According to HSE, MgS2O7 (P1) has a cell volume per atom of 13 Å³ per atom.